DFT results

With PBEsol, we obtain for cubic TiAg3(111) surface [Pm-3m, No. 221] (4.7 Å thick film) an average distance from each atom to its closest neighbor of 2.691 Å, a film thickness (nucleus to nucleus) of 2.643 Å and a closest atom–atom distance of 2.691 Å.
With r²SCAN+D3(BJ), we obtain for a 2D slab of rhombohedral InSbSTe2 [R3m, No. 160] (1 monolayer) an average distance from each atom to its closest neighbor of 2.846 Å, a separation of the outermost nuclei along the surface normal of 6.935 Å and an a-axis lattice constant of 4.097 Å.
With PBEsol, we obtain for cubic NiCu(110) surface [Pm-3m, No. 221] (11.8 Å thick film) an average distance from each atom to its closest neighbor of 2.413 Å, a film thickness (nucleus to nucleus) of 10.28 Å and a closest atom–atom distance of 2.405 Å.
Calculations on the (001) surface of Ni3Sn2Sb2 [C2/m] (15.3 Å film) with PBEsol yield an average distance from each atom to its closest neighbor of 2.556 Å, a film thickness (nucleus to nucleus) of 13.44 Å and a closest atom–atom distance of 2.440 Å.
Calculations on rhombohedral InGaO3(0001) surface [R-3, No. 148] (4.8 Å thick film) with PBE yield an average distance from each atom to its closest neighbor of 2.015 Å, a film thickness (nucleus to nucleus) of 3.094 Å and a closest atom–atom distance of 2.015 Å.
Calculations on rhombohedral PbSnSSe(11-20) surface [R3m, No. 160] (6.3 Å thick film) with PBEsol yield an average distance from each atom to its closest neighbor of 2.638 Å, a film thickness (nucleus to nucleus) of 4.110 Å and a closest atom–atom distance of 2.422 Å.
Calculations on tetragonal Ti2NbN3(001) surface [I4/mmm, No. 139] (6.4 Å thick film) with r²SCAN yield an average distance from each atom to its closest neighbor of 2.090 Å, a film thickness (nucleus to nucleus) of 4.496 Å and a closest atom–atom distance of 2.016 Å.
With PBE, we obtain for hexagonal Mn3Ga(0001) surface (6.3 Å thick film) (remark: not the ground state; doubtful) an average distance from each atom to its closest neighbor of 2.500 Å, a film thickness (nucleus to nucleus) of 4.877 Å and a closest atom–atom distance of 2.407 Å.
With PBE, we obtain for MnP-type PtSi(001) surface (14.9 Å thick film) an average distance from each atom to its closest neighbor of 2.425 Å, a film thickness (nucleus to nucleus) of 13.98 Å and a closest atom–atom distance of 2.377 Å.
With PBE, we obtain for tetragonal Al2AsSb(100) surface [P-4m2, No. 115] (10.6 Å thick film) an average distance from each atom to its closest neighbor of 2.552 Å, a film thickness (nucleus to nucleus) of 9.231 Å and a closest atom–atom distance of 2.444 Å.
Calculations on hcp Al(10-10) surface (4.9 Å thick film) with PBE yield an average distance from each atom to its closest neighbor of 2.783 Å, a film thickness (nucleus to nucleus) of 2.478 Å and a closest atom–atom distance of 2.783 Å.
Calculations on a sheet of MnNiTe2 [R3m] (3 layers) with rev-vdW-DF2 yield an average distance from each atom to its closest neighbor of 2.560 Å, a separation of the outermost nuclei along the surface normal of 17.59 Å and an average interlayer distance d of 6.892 Å.
With PBE, we obtain for rhombohedral ZnSnN2(11-20) surface [R3m, No. 160] (6.8 Å thick film) an average distance from each atom to its closest neighbor of 1.998 Å, a film thickness (nucleus to nucleus) of 5.306 Å and a closest atom–atom distance of 1.941 Å.
With PBE+D3(BJ), we obtain for a 2D slab of rhombohedral Hf2ZrSe6 [R-3, No. 148] (1 monolayer) an average distance from each atom to its closest neighbor of 2.677 Å, a separation of the outermost nuclei along the surface normal of 3.176 Å and an a-axis lattice constant of 6.477 Å.
Calculations on a 2D slab of monoclinic HfZrS4 [P2/m, No. 10] (1 monolayer) with PBE+D3(BJ) yield an average distance from each atom to its closest neighbor of 2.548 Å, a separation of the outermost nuclei along the surface normal of 2.918 Å, an a-axis lattice constant of 3.632 Å and a cell length b of 6.286 Å.
With PBEsol, we obtain for monoclinic Cd2P3I(001) surface [C2/c, No. 15] (11.1 Å thick film) an average distance from each atom to its closest neighbor of 2.463 Å, a film thickness (nucleus to nucleus) of 10.16 Å and a closest atom–atom distance of 2.160 Å.
With PBEsol, we obtain for the (0001) surface of C40 NbSi2 [P6422] (4.4 Å film) an average distance from each atom to its closest neighbor of 2.563 Å, a film thickness (nucleus to nucleus) of 2.295 Å and a closest atom–atom distance of 2.563 Å.
Calculations on monoclinic GeSi2N4(010) surface [P21/m, No. 11] (7.4 Å thick film) with PBEsol yield an average distance from each atom to its closest neighbor of 1.708 Å, a film thickness (nucleus to nucleus) of 6.515 Å and a closest atom–atom distance of 1.610 Å.
With PBE, we obtain for the (110) surface of L10 FePd [P4/mmm] (3.8 Å film) an average distance from each atom to its closest neighbor of 2.539 Å, a film thickness (nucleus to nucleus) of 1.955 Å and a closest atom–atom distance of 2.490 Å.
Calculations on the (001) surface of PdSb2 [C2/c] (15.0 Å film) with PBEsol yield an average distance from each atom to its closest neighbor of 2.618 Å, a film thickness (nucleus to nucleus) of 13.37 Å and a closest atom–atom distance of 2.559 Å.
With PBE, we obtain for a (11-20) film of CaSi2 (about 10 Å thick, with Sr for the outermost Ca) an average distance from each atom to its closest neighbor of 2.631 Å, a separation of the outermost nuclei along the surface normal of 8.430 Å and a distance from a substituted site to the nearest host atom in the film of 3.298 Å.
With PBEsol, we obtain for monoclinic CsReN2F2(001) surface [C2/c, No. 15] (6.1 Å thick film) an average distance from each atom to its closest neighbor of 1.979 Å, a film thickness (nucleus to nucleus) of 5.364 Å and a closest atom–atom distance of 1.702 Å.
With PBE, we obtain for rhombohedral Si2CGe(11-20) surface [R3m, No. 160] (3.4 Å thick film) an average distance from each atom to its closest neighbor of 1.938 Å, a film thickness (nucleus to nucleus) of 2.942 Å and a closest atom–atom distance of 1.777 Å.
Calculations on rutile-type CrO2(100) surface (11.1 Å thick film) with PBE yield an average distance from each atom to its closest neighbor of 1.857 Å, a film thickness (nucleus to nucleus) of 10.75 Å and a closest atom–atom distance of 1.772 Å.